First-principles data

1. triclinic Al6Co6VNb4TaLi6 (space group No. 1): r2SCAN+rVV10 formation energy -0.13 eV atom⁻¹